Relaxed structures from a DFT study of interstitial Li at the Ga core of the Lomer edge dislocation in GaP (F-43m)

They can include metastable forms and reference structures, such as a clean host or a free molecule. Learned potentials proposed many of the starting structures, and made any amorphous part.

The defect in the dipole's cell (Ga280LiP280, charge +1), relaxed in r2SCAN:
561
Lattice="19.1433 -19.3605 -1.9294 19.1434 19.3605 1.9258 0 0 15.4207" pbc="T T T"
Ga 19.153 -17.307 -0.002
P 17.358 -15.867 -0.002
P 21.168 -15.914 -0.002
Ga 19.651 -11.77 -0.002
Ga 23.485 -11.796 -0.003
Ga 15.905 -11.669 -0.001
Ga 12.145 -11.505 -0.001
P 21.588 -10.384 -0.003
P 25.48 -10.441 -0.003
P 10.207 -10.253 -0.001
P 14.076 -10.259 -0.001
P 17.818 -10.335 -0.002
Ga 8.295 -6.415 -0.001
Ga 12.119 -6.414 -0.001
Ga 15.872 -6.31 -0.001
Ga 19.593 -6.221 -0.002
Ga 23.45 -6.203 -0.003
Ga 27.379 -6.119 -0.003
Ga 31.322 -6.122 -0.003
P 10.206 -5.159 -0.002
P 6.458 -5.026 -0.002
P 13.955 -5.024 -0.001
P 17.658 -4.842 -0.002
P 21.469 -4.827 -0.002
P 25.355 -4.768 -0.003
P 33.345 -4.771 -0.003
P 29.351 -4.654 -0.003
Ga 8.998 -1.201 -0.006
Ga 11.419 -1.194 0.002
Ga 5.306 -0.813 -0.005
Ga 15.107 -0.802 -0.005
Ga 1.453 -0.725 -0.002
Ga 18.954 -0.718 -0.002
Ga 22.835 -0.67 -0.002
Ga 35.863 -0.673 -0.004
Ga 26.783 -0.573 -0.003
Ga 31.916 -0.575 -0.003
P 18.781 -18.65 1.927
Ga 21.38 -14.554 1.931
Ga 17.576 -14.508 1.926
P 23.385 -13.189 1.928
P 19.535 -13.137 1.926
P 15.833 -12.993 1.926
Ga 10.207 -8.963 1.927
Ga 14.067 -8.966 1.926
Ga 17.822 -8.996 1.926
Ga 21.596 -8.994 1.926
Ga 25.482 -9.01 1.929
Ga 29.352 -9.02 1.928
P 8.273 -7.703 1.927
P 12.14 -7.703 1.926
P 15.946 -7.624 1.926
P 19.688 -7.59 1.926
P 23.527 -7.608 1.926
P 27.417 -7.558 1.925
Ga 10.207 -3.882 1.927
Ga 6.576 -3.722 1.926
Ga 13.839 -3.719 1.927
Ga 17.47 -3.487 1.926
Ga 21.288 -3.452 1.925
Ga 25.224 -3.369 1.925
Ga 33.475 -3.373 1.925
Ga 29.35 -3.22 1.925
P 8.448 -2.43 1.925
P 11.964 -2.429 1.929
P 4.911 -2.138 1.928
P 15.501 -2.134 1.926
P 19.287 -2.067 1.926
P 23.146 -2.032 1.925
P 35.553 -2.035 1.924
P 27.153 -1.926 1.925
P 31.547 -1.927 1.925
Ga 7.794 1.737 1.927
Ga 12.656 1.798 1.926
Ga 3.825 1.979 1.927
Ga 16.555 2.006 1.926
Ga 20.399 2.057 1.926
Ga 24.179 2.119 1.926
Ga 34.521 2.118 1.924
Ga 27.701 2.577 1.925
Ga 30.999 2.576 1.925
P 10.215 2.98 1.927
P 5.962 3.335 1.927
P 14.457 3.341 1.926
P 18.387 3.442 1.926
P 22.198 3.493 1.926
P 25.759 3.773 1.925
P 32.942 3.772 1.925
P 29.351 4.122 1.925
Li 8.218 4.486 1.926
Ga 12.153 7.421 1.926
Ga 8.265 7.473 1.927
Ga 16.071 7.555 1.926
Ga 19.905 7.588 1.926
Ga 23.651 7.691 1.925
Ga 27.412 7.855 1.925
P 10.217 8.893 1.927
P 14.069 8.904 1.926
P 17.967 8.972 1.926
P 21.739 9.025 1.925
P 25.481 9.101 1.925
Ga 23.685 13.048 1.925
Ga 19.962 13.135 1.925
Ga 16.106 13.15 1.926
P 18.086 14.53 1.925
P 21.897 14.516 1.925
Ga 19.161 -17.304 3.855
P 17.361 -15.868 3.854
P 21.177 -15.92 3.855
Ga 19.651 -11.77 3.855
Ga 23.484 -11.797 3.862
Ga 15.905 -11.669 3.854
Ga 12.145 -11.505 3.854
P 21.588 -10.384 3.854
P 25.484 -10.447 3.855
P 10.207 -10.253 3.854
P 14.076 -10.259 3.854
P 17.818 -10.335 3.854
Ga 8.295 -6.415 3.855
Ga 12.119 -6.414 3.854
Ga 15.871 -6.31 3.854
Ga 19.593 -6.221 3.854
Ga 23.449 -6.203 3.854
Ga 27.379 -6.119 3.854
Ga 31.322 -6.122 3.853
P 10.206 -5.159 3.855
P 6.458 -5.025 3.855
P 13.955 -5.024 3.854
P 17.658 -4.842 3.854
P 21.469 -4.826 3.853
P 25.355 -4.768 3.853
P 33.345 -4.771 3.852
P 29.351 -4.654 3.853
Ga 8.998 -1.2 3.854
Ga 11.419 -1.194 3.856
Ga 5.306 -0.813 3.86
Ga 15.107 -0.802 3.856
Ga 1.453 -0.725 3.856
Ga 18.954 -0.718 3.854
Ga 22.835 -0.67 3.853
Ga 35.863 -0.673 3.852
Ga 26.783 -0.573 3.853
Ga 31.916 -0.575 3.852
P 7.409 0.492 3.877
P 13 0.503 3.866
P 3.51 0.655 3.865
P 16.903 0.663 3.855
P 20.775 0.712 3.854
P 24.659 0.786 3.853
P 34.041 0.785 3.852
P 28.23 1.296 3.852
P 30.47 1.295 3.853
Ga 10.273 4.447 3.899
Ga 6.103 4.724 3.896
Ga 14.284 4.714 3.862
Ga 18.171 4.807 3.855
Ga 21.979 4.853 3.854
Ga 25.66 5.094 3.853
Ga 33.039 5.094 3.852
Ga 29.35 5.369 3.852
P 8.246 5.995 3.88
P 12.188 5.978 3.859
P 16.161 6.162 3.855
P 20.02 6.222 3.854
P 23.723 6.367 3.853
P 27.418 6.574 3.853
P 31.283 6.574 3.852
Ga 14.075 10.337 3.855
Ga 17.961 10.361 3.854
Ga 21.735 10.363 3.853
Ga 25.49 10.393 3.853
P 16.027 11.746 3.854
P 23.611 11.735 3.853
P 12.143 11.8 3.855
P 19.867 11.768 3.853
Ga 18.265 15.903 3.854
Ga 22.085 15.868 3.853
P 20.267 17.289 3.853
P 18.784 -18.649 5.782
Ga 21.39 -14.552 5.783
Ga 17.579 -14.507 5.781
P 23.402 -13.2 5.782
P 19.54 -13.138 5.781
P 15.835 -12.993 5.781
Ga 10.207 -8.963 5.782
Ga 14.067 -8.966 5.782
Ga 17.821 -8.995 5.782
Ga 21.595 -8.994 5.782
Ga 25.482 -9.014 5.785
Ga 29.352 -9.024 5.785
P 8.273 -7.703 5.782
P 12.14 -7.703 5.782
P 15.946 -7.624 5.782
P 19.688 -7.589 5.781
P 23.528 -7.609 5.781
P 27.417 -7.559 5.781
Ga 10.208 -3.882 5.783
Ga 6.577 -3.72 5.783
Ga 13.838 -3.717 5.782
Ga 17.47 -3.486 5.782
Ga 21.288 -3.452 5.781
Ga 25.224 -3.369 5.78
Ga 33.476 -3.372 5.78
Ga 29.35 -3.22 5.78
P 8.45 -2.43 5.783
P 11.964 -2.428 5.784
P 4.913 -2.137 5.789
P 15.5 -2.133 5.784
P 19.287 -2.066 5.782
P 23.146 -2.032 5.781
P 35.554 -2.034 5.78
P 27.153 -1.926 5.78
P 31.548 -1.927 5.78
Ga 7.856 1.832 5.788
Ga 12.578 1.828 5.79
Ga 3.87 2.008 5.789
Ga 16.541 2.009 5.783
Ga 20.395 2.058 5.781
Ga 24.177 2.119 5.781
Ga 34.523 2.119 5.78
Ga 27.701 2.577 5.78
Ga 31 2.576 5.78
P 10.215 2.975 5.796
P 5.982 3.324 5.795
P 14.435 3.33 5.785
P 18.38 3.44 5.782
P 22.196 3.492 5.781
P 25.758 3.772 5.78
P 32.943 3.772 5.78
P 29.351 4.122 5.78
Ga 12.155 7.422 5.792
Ga 8.267 7.454 5.825
Ga 16.071 7.556 5.784
Ga 19.905 7.588 5.782
Ga 23.651 7.691 5.781
Ga 27.412 7.855 5.78
P 10.214 8.889 5.784
P 14.07 8.906 5.783
P 17.967 8.972 5.782
P 21.739 9.025 5.781
P 25.481 9.101 5.78
Ga 23.685 13.048 5.781
Ga 19.963 13.135 5.782
Ga 16.106 13.151 5.782
P 18.087 14.53 5.782
P 21.898 14.516 5.782
Ga 19.164 -17.303 7.708
P 17.363 -15.868 7.708
P 21.181 -15.92 7.708
Ga 19.653 -11.77 7.708
Ga 23.489 -11.799 7.708
Ga 15.906 -11.669 7.709
Ga 12.145 -11.505 7.709
P 25.49 -10.453 7.708
P 21.59 -10.386 7.708
P 10.207 -10.254 7.709
P 14.076 -10.259 7.709
P 17.818 -10.335 7.709
Ga 8.296 -6.415 7.71
Ga 12.119 -6.414 7.71
Ga 15.871 -6.31 7.709
Ga 19.592 -6.22 7.709
Ga 23.449 -6.203 7.708
Ga 27.379 -6.12 7.708
Ga 31.322 -6.122 7.707
P 10.207 -5.159 7.711
P 6.459 -5.025 7.711
P 13.954 -5.023 7.71
P 17.658 -4.841 7.709
P 21.468 -4.826 7.708
P 25.355 -4.768 7.708
P 33.346 -4.771 7.708
P 29.351 -4.654 7.708
Ga 8.999 -1.189 7.707
Ga 11.42 -1.19 7.712
Ga 5.321 -0.794 7.712
Ga 15.097 -0.794 7.71
Ga 1.462 -0.718 7.711
Ga 18.951 -0.716 7.709
Ga 22.833 -0.669 7.708
Ga 35.866 -0.671 7.707
Ga 26.783 -0.573 7.708
Ga 31.917 -0.574 7.707
P 7.425 0.515 7.712
P 12.994 0.511 7.713
P 3.516 0.662 7.713
P 16.899 0.664 7.709
P 20.773 0.712 7.709
P 24.658 0.786 7.708
P 34.043 0.785 7.707
P 28.23 1.296 7.707
P 30.47 1.295 7.708
Ga 10.216 4.455 7.717
Ga 6.145 4.72 7.717
Ga 14.271 4.715 7.712
Ga 18.167 4.807 7.709
Ga 21.978 4.853 7.709
Ga 25.66 5.094 7.708
Ga 33.041 5.094 7.707
Ga 29.351 5.369 7.708
P 8.247 5.97 7.714
P 12.172 5.97 7.712
P 16.156 6.159 7.71
P 20.018 6.221 7.709
P 23.722 6.367 7.708
P 27.418 6.573 7.708
P 31.283 6.573 7.707
Ga 14.076 10.338 7.711
Ga 17.961 10.361 7.71
Ga 21.735 10.363 7.708
Ga 25.49 10.393 7.708
P 16.028 11.747 7.71
P 23.611 11.735 7.708
P 12.142 11.8 7.71
P 19.868 11.769 7.709
Ga 18.267 15.904 7.709
Ga 22.086 15.87 7.71
P 20.269 17.291 7.711
P 18.784 -18.649 9.635
Ga 21.39 -14.552 9.633
Ga 17.579 -14.507 9.635
P 23.402 -13.2 9.633
P 19.54 -13.138 9.635
P 15.835 -12.993 9.636
Ga 10.207 -8.964 9.637
Ga 14.067 -8.967 9.636
Ga 17.821 -8.995 9.636
Ga 21.595 -8.994 9.634
Ga 25.482 -9.014 9.63
Ga 29.352 -9.024 9.63
P 8.273 -7.704 9.637
P 12.141 -7.704 9.637
P 15.946 -7.624 9.636
P 19.688 -7.589 9.636
P 23.528 -7.609 9.635
P 27.417 -7.56 9.634
Ga 10.207 -3.879 9.637
Ga 6.578 -3.717 9.637
Ga 13.838 -3.716 9.637
Ga 17.468 -3.485 9.636
Ga 21.287 -3.451 9.636
Ga 25.224 -3.369 9.635
Ga 33.476 -3.372 9.635
Ga 29.35 -3.22 9.635
P 8.45 -2.425 9.635
P 11.964 -2.427 9.639
P 4.917 -2.13 9.638
P 15.499 -2.131 9.636
P 19.286 -2.066 9.636
P 23.146 -2.032 9.636
P 35.555 -2.034 9.635
P 27.153 -1.926 9.635
P 31.548 -1.927 9.635
Ga 7.86 1.835 9.637
Ga 12.566 1.831 9.637
Ga 3.88 2.012 9.638
Ga 16.537 2.011 9.636
Ga 20.393 2.058 9.636
Ga 24.177 2.119 9.636
Ga 34.524 2.119 9.634
Ga 27.701 2.577 9.635
Ga 31 2.576 9.635
P 10.208 2.984 9.637
P 5.988 3.33 9.637
P 14.43 3.33 9.637
P 18.378 3.44 9.636
P 22.195 3.492 9.636
P 25.758 3.772 9.635
P 32.943 3.772 9.635
P 29.351 4.122 9.635
Ga 8.268 7.426 9.637
Ga 12.15 7.421 9.637
Ga 16.069 7.556 9.637
Ga 19.905 7.588 9.636
Ga 23.651 7.691 9.635
Ga 27.412 7.855 9.635
P 10.209 8.885 9.637
P 14.068 8.904 9.637
P 17.967 8.971 9.637
P 21.739 9.024 9.636
P 25.481 9.1 9.636
Ga 23.686 13.049 9.636
Ga 19.964 13.136 9.637
Ga 16.107 13.152 9.637
P 18.088 14.531 9.637
P 21.899 14.517 9.638
Ga 19.16 -17.304 11.562
P 17.361 -15.868 11.563
P 21.177 -15.92 11.561
Ga 19.651 -11.77 11.562
Ga 23.484 -11.797 11.554
Ga 15.906 -11.669 11.564
Ga 12.145 -11.505 11.564
P 21.588 -10.384 11.562
P 25.484 -10.447 11.561
P 10.207 -10.253 11.564
P 14.076 -10.259 11.564
P 17.818 -10.335 11.564
Ga 8.296 -6.415 11.564
Ga 12.119 -6.414 11.564
Ga 15.871 -6.31 11.564
Ga 19.593 -6.221 11.563
Ga 23.449 -6.203 11.561
Ga 27.379 -6.119 11.561
Ga 31.322 -6.122 11.561
P 10.207 -5.16 11.563
P 6.459 -5.025 11.563
P 13.955 -5.024 11.564
P 17.658 -4.842 11.563
P 21.469 -4.826 11.563
P 25.355 -4.768 11.562
P 33.346 -4.771 11.562
P 29.351 -4.654 11.562
Ga 8.998 -1.189 11.561
Ga 11.42 -1.19 11.567
Ga 5.321 -0.794 11.564
Ga 15.097 -0.794 11.562
Ga 1.462 -0.718 11.564
Ga 18.951 -0.716 11.563
Ga 22.834 -0.669 11.563
Ga 35.866 -0.671 11.562
Ga 26.783 -0.573 11.563
Ga 31.917 -0.574 11.562
P 7.425 0.515 11.562
P 12.994 0.511 11.561
P 3.515 0.662 11.562
P 16.899 0.664 11.563
P 20.773 0.712 11.563
P 24.658 0.786 11.563
P 34.043 0.785 11.562
P 28.23 1.296 11.563
P 30.47 1.295 11.563
Ga 10.216 4.455 11.557
Ga 6.145 4.72 11.557
Ga 14.271 4.715 11.562
Ga 18.167 4.807 11.563
Ga 21.978 4.853 11.563
Ga 25.66 5.094 11.563
Ga 33.041 5.094 11.562
Ga 29.351 5.369 11.563
P 8.247 5.97 11.56
P 12.172 5.97 11.562
P 16.156 6.159 11.564
P 20.018 6.221 11.564
P 23.723 6.367 11.563
P 27.418 6.573 11.563
P 31.283 6.574 11.562
Ga 14.076 10.338 11.563
Ga 17.961 10.361 11.564
Ga 21.735 10.363 11.563
Ga 25.49 10.393 11.563
P 16.028 11.747 11.564
P 23.611 11.735 11.563
P 12.142 11.8 11.564
P 19.868 11.768 11.564
Ga 18.269 15.906 11.564
Ga 22.09 15.875 11.564
P 20.271 17.292 11.564
Ga 8.267 7.454 13.448
P 18.781 -18.65 13.49
Ga 21.38 -14.554 13.485
Ga 17.576 -14.508 13.49
P 23.386 -13.189 13.488
P 19.535 -13.137 13.49
P 15.833 -12.993 13.492
Ga 10.207 -8.963 13.492
Ga 14.067 -8.966 13.492
Ga 17.822 -8.995 13.491
Ga 21.596 -8.994 13.489
Ga 25.482 -9.01 13.487
Ga 29.352 -9.02 13.487
P 8.273 -7.704 13.492
P 12.141 -7.703 13.492
P 15.946 -7.624 13.492
P 19.688 -7.59 13.491
P 23.527 -7.608 13.49
P 27.417 -7.558 13.49
Ga 10.208 -3.882 13.49
Ga 6.577 -3.721 13.491
Ga 13.839 -3.718 13.492
Ga 17.47 -3.487 13.49
Ga 21.288 -3.452 13.491
Ga 25.224 -3.369 13.49
Ga 33.475 -3.373 13.49
Ga 29.35 -3.22 13.49
P 8.45 -2.43 13.486
P 11.964 -2.428 13.493
P 4.913 -2.137 13.486
P 15.5 -2.133 13.488
P 19.287 -2.066 13.491
P 23.146 -2.032 13.491
P 35.554 -2.035 13.489
P 27.153 -1.926 13.49
P 31.548 -1.927 13.49
Ga 7.856 1.832 13.485
Ga 12.577 1.828 13.484
Ga 3.871 2.008 13.486
Ga 16.541 2.009 13.49
Ga 20.395 2.058 13.491
Ga 24.177 2.119 13.491
Ga 34.523 2.119 13.489
Ga 27.701 2.577 13.49
Ga 31 2.576 13.49
P 10.215 2.975 13.478
P 5.982 3.324 13.478
P 14.436 3.33 13.489
P 18.38 3.44 13.491
P 22.196 3.492 13.491
P 25.758 3.772 13.491
P 32.943 3.772 13.49
P 29.351 4.122 13.49
Ga 12.155 7.422 13.482
Ga 16.071 7.556 13.489
Ga 19.905 7.588 13.491
Ga 23.651 7.691 13.491
Ga 27.412 7.855 13.49
P 10.214 8.889 13.49
P 14.07 8.906 13.49
P 17.967 8.972 13.491
P 21.739 9.024 13.491
P 25.481 9.101 13.491
Ga 23.686 13.049 13.49
Ga 19.963 13.136 13.491
Ga 16.107 13.151 13.492
P 18.087 14.531 13.491
P 21.898 14.517 13.489
P 7.409 0.492 15.397
P 12.999 0.503 15.408
P 3.51 0.655 15.411
P 16.903 0.663 15.417
P 20.775 0.712 15.418
P 24.659 0.786 15.419
P 34.041 0.785 15.417
P 28.23 1.296 15.418
P 30.47 1.296 15.418
Ga 10.273 4.447 15.375
Ga 6.104 4.723 15.378
Ga 14.284 4.714 15.412
Ga 18.171 4.807 15.418
Ga 21.979 4.852 15.419
Ga 25.66 5.094 15.418
Ga 33.039 5.094 15.417
Ga 29.35 5.369 15.418
P 8.247 5.995 15.394
P 12.187 5.978 15.415
P 16.161 6.162 15.418
P 20.02 6.222 15.419
P 23.723 6.367 15.418
P 27.418 6.573 15.418
P 31.283 6.574 15.418
Ga 14.075 10.337 15.418
Ga 17.961 10.361 15.419
Ga 21.735 10.363 15.418
Ga 25.49 10.393 15.418
P 16.027 11.746 15.419
P 23.611 11.735 15.418
P 12.142 11.8 15.419
P 19.867 11.768 15.418
Ga 18.267 15.904 15.418
Ga 22.086 15.87 15.417
P 20.269 17.29 15.416
